| Crystal | Symmetry | System | Method | Remark | Computed maximum gap around the Fermi energy [eV] | Computed electronic gap between occupied and empty levels [eV] |
|---|---|---|---|---|---|---|
| Cd3SSe3Zn | Pm, no. 6 | V_Zn^× center, 32-atom supercell | HSE06 | doubtful: the run may have ended in a false, metastable or unconverged electronic or spin state | 1.844 | 0.000 |